First-principles data

Q: What does HSE06 give for TlCu₂Te₂ (I4/mmm) (r2SCAN structure)?
A: The (ρ₀λ)_a, constant mean free path is 18.4 ×10⁻¹⁶ Ω m², the ρ₀λ product along c (constant mean free path approximation) is 102 ×10⁻¹⁶ Ω m² and the resistivity scaling figure of merit ρλ (constant-λ approximation, from orientation-averaged σ) is 25.4 ×10⁻¹⁶ Ω m².

Q: What does HSE06 give for LuRu₃B₂ (P6/mmm) (r2SCAN structure)?
A: The (ρ₀λ)_a, constant mean free path is 12.7 ×10⁻¹⁶ Ω m², the ρ₀λ product along c (constant mean free path approximation) is 7.52 ×10⁻¹⁶ Ω m² and the resistivity scaling figure of merit ρλ (constant-λ approximation, from orientation-averaged σ) is 10.3 ×10⁻¹⁶ Ω m².

Task: estimate the r2SCAN result for ScIrGe (Pnma) (r2SCAN structure, axes b < a < c).
Answer: (ρ₀λ)_a, constant mean free path 62.7 ×10⁻¹⁶ Ω m², ρ₀λ product along b (constant mean free path approximation) 40.9 ×10⁻¹⁶ Ω m², ρ₀λ product along c (constant mean free path approximation) 41.2 ×10⁻¹⁶ Ω m² and resistivity scaling figure of merit ρλ (constant-λ approximation, from orientation-averaged σ) 46.4 ×10⁻¹⁶ Ω m²

Task: estimate the LAK result for Au2InGa2 (P63/mmc) (remark: not checked against measurements).
Answer: (ρ₀λ)_a, constant mean free path 10.5 ×10⁻¹⁶ Ω m², ρ₀λ product along c (constant mean free path approximation) 20.4 ×10⁻¹⁶ Ω m² and product of bulk resistivity and electron mean free path, averaged over current directions, with constant mean free path 12.5 ×10⁻¹⁶ Ω m²

Q: What does PBEsol give for fcc Ir (Fm-3m) (remark: not checked against measurements)?
A: The product of bulk resistivity and electron mean free path, ρ₀λ, for constant mean free path is 3.68 ×10⁻¹⁶ Ω m².

Q: What does LAK give for Cu3Au-type HfIr₃ (r2SCAN structure)?
A: The product of bulk resistivity and electron mean free path, ρ₀λ, for constant mean free path is 8.87 ×10⁻¹⁶ Ω m².

Q: What does PBEsol give for SrRu₂P₂ (I4/mmm) (r2SCAN structure)?
A: The (ρ₀λ)_a, constant mean free path is 19.5 ×10⁻¹⁶ Ω m², the ρ₀λ product along c (constant mean free path approximation) is 22.7 ×10⁻¹⁶ Ω m² and the resistivity scaling figure of merit ρλ (constant-λ approximation, from orientation-averaged σ) is 20.4 ×10⁻¹⁶ Ω m².

Task: estimate the PBEsol result for LiRuGa₂ (Fm-3m) (remark: not checked against measurements).
Answer: product of bulk resistivity and electron mean free path, ρ₀λ, for constant mean free path 8.62 ×10⁻¹⁶ Ω m²

Task: estimate the PBEsol result for MoB-type WB (r2SCAN structure).
Answer: (ρ₀λ)_a, constant mean free path 9.26 ×10⁻¹⁶ Ω m², ρ₀λ product along c (constant mean free path approximation) 14.0 ×10⁻¹⁶ Ω m² and resistivity scaling figure of merit ρλ (constant-λ approximation, from orientation-averaged σ) 10.4 ×10⁻¹⁶ Ω m²

Q: What does HSE06 give for LaIrIn2 (Cmcm) (r2SCAN structure, axes a < c < b)?
A: The (ρ₀λ)_a, constant mean free path is 19.9 ×10⁻¹⁶ Ω m², the ρ₀λ product along b (constant mean free path approximation) is 21.8 ×10⁻¹⁶ Ω m², the ρ₀λ product along c (constant mean free path approximation) is 16.3 ×10⁻¹⁶ Ω m² and the resistivity scaling figure of merit ρλ (constant-λ approximation, from orientation-averaged σ) is 19.1 ×10⁻¹⁶ Ω m².

Q: What does HSE06 give for hexagonal Ti₅Si₃ (r2SCAN structure)?
A: The (ρ₀λ)_a, constant mean free path is 28.8 ×10⁻¹⁶ Ω m², the ρ₀λ product along c (constant mean free path approximation) is 17.5 ×10⁻¹⁶ Ω m² and the resistivity scaling figure of merit ρλ (constant-λ approximation, from orientation-averaged σ) is 23.7 ×10⁻¹⁶ Ω m².

Task: estimate the PBEsol result for B2 ScAu (r2SCAN structure) (remark: the lattice has imaginary phonons at 295 K in one or more functionals).
Answer: product of bulk resistivity and electron mean free path, ρ₀λ, for constant mean free path 9.24 ×10⁻¹⁶ Ω m²

Q: What does HSE06 give for Pt₂Al (Pmma) (r2SCAN structure, axes b < c < a)?
A: The (ρ₀λ)_a, constant mean free path is 48.4 ×10⁻¹⁶ Ω m², the ρ₀λ product along b (constant mean free path approximation) is 45.2 ×10⁻¹⁶ Ω m², the ρ₀λ product along c (constant mean free path approximation) is 75.3 ×10⁻¹⁶ Ω m² and the resistivity scaling figure of merit ρλ (constant-λ approximation, from orientation-averaged σ) is 53.5 ×10⁻¹⁶ Ω m².

Task: estimate the LAK result for Li₂AgSn (Fm-3m) (r2SCAN structure) (remark: the lattice has imaginary phonons at 295 K in one or more functionals).
Answer: product of bulk resistivity and electron mean free path, ρ₀λ, for constant mean free path 10.9 ×10⁻¹⁶ Ω m²

Task: estimate the LAK result for C14 HfOs₂ (r2SCAN structure).
Answer: (ρ₀λ)_a, constant mean free path 20.5 ×10⁻¹⁶ Ω m², ρ₀λ product along c (constant mean free path approximation) 10.5 ×10⁻¹⁶ Ω m² and resistivity scaling figure of merit ρλ (constant-λ approximation, from orientation-averaged σ) 15.6 ×10⁻¹⁶ Ω m²

Task: estimate the HSE06 result for LaNi2B2C (I4/mmm) (r2SCAN structure).
Answer: (ρ₀λ)_a, constant mean free path 10.1 ×10⁻¹⁶ Ω m², ρ₀λ product along c (constant mean free path approximation) 21.2 ×10⁻¹⁶ Ω m² and resistivity scaling figure of merit ρλ (constant-λ approximation, from orientation-averaged σ) 12.2 ×10⁻¹⁶ Ω m²

Q: What does PBEsol give for LuCu2 (Imma) (r2SCAN structure, axes a < b < c)?
A: The (ρ₀λ)_a, constant mean free path is 8.49 ×10⁻¹⁶ Ω m², the ρ₀λ product along b (constant mean free path approximation) is 15.3 ×10⁻¹⁶ Ω m², the ρ₀λ product along c (constant mean free path approximation) is 15.4 ×10⁻¹⁶ Ω m² and the resistivity scaling figure of merit ρλ (constant-λ approximation, from orientation-averaged σ) is 12.1 ×10⁻¹⁶ Ω m².

Task: estimate the r2SCAN+SOC result for SrCu2Ge2 (I4/mmm) (r2SCAN structure).
Answer: (ρ₀λ)_a, constant mean free path 14.8 ×10⁻¹⁶ Ω m², ρ₀λ product along c (constant mean free path approximation) 10.5 ×10⁻¹⁶ Ω m² and resistivity scaling figure of merit ρλ (constant-λ approximation, from orientation-averaged σ) 13.0 ×10⁻¹⁶ Ω m²

Task: estimate the LAK result for Pd₅HgP (P4/mmm) (r2SCAN structure).
Answer: (ρ₀λ)_a, constant mean free path 14.5 ×10⁻¹⁶ Ω m², ρ₀λ product along c (constant mean free path approximation) 13.3 ×10⁻¹⁶ Ω m² and resistivity scaling figure of merit ρλ (constant-λ approximation, from orientation-averaged σ) 14.1 ×10⁻¹⁶ Ω m²

Q: What does r2SCAN give for fluorite-type PtGa2 (Fm-3m) (r2SCAN structure)?
A: The product of bulk resistivity and electron mean free path, ρ₀λ, for constant mean free path is 8.13 ×10⁻¹⁶ Ω m².

Q: What does RPBE give for Pt2Mo-type VNi₂ (Immm) (remark: not checked against measurements)?
A: The (ρ₀λ)_a, constant mean free path is 4.49 ×10⁻¹⁶ Ω m², the ρ₀λ product along b (constant mean free path approximation) is 6.60 ×10⁻¹⁶ Ω m², the ρ₀λ product along c (constant mean free path approximation) is 18.7 ×10⁻¹⁶ Ω m² and the product of bulk resistivity and electron mean free path, averaged over current directions, with constant mean free path is 7.01 ×10⁻¹⁶ Ω m².

Q: What does PBEsol give for LaRh (Cmcm) (r2SCAN structure, axes a < c < b)?
A: The (ρ₀λ)_a, constant mean free path is 26.3 ×10⁻¹⁶ Ω m², the ρ₀λ product along b (constant mean free path approximation) is 37.0 ×10⁻¹⁶ Ω m², the ρ₀λ product along c (constant mean free path approximation) is 20.4 ×10⁻¹⁶ Ω m² and the resistivity scaling figure of merit ρλ (constant-λ approximation, from orientation-averaged σ) is 26.3 ×10⁻¹⁶ Ω m².

Q: What does TASK give for rock-salt YS (Fm-3m) (remark: not checked against measurements)?
A: The product of bulk resistivity and electron mean free path, ρ₀λ, for constant mean free path is 10.0 ×10⁻¹⁶ Ω m².

Q: What does PBEsol give for Na₂Li₅Sn₄ (R-3m) (r2SCAN structure)?
A: The (ρ₀λ)_a, constant mean free path is 25.4 ×10⁻¹⁶ Ω m², the ρ₀λ product along c (constant mean free path approximation) is 340 ×10⁻¹⁶ Ω m² and the resistivity scaling figure of merit ρλ (constant-λ approximation, from orientation-averaged σ) is 36.7 ×10⁻¹⁶ Ω m².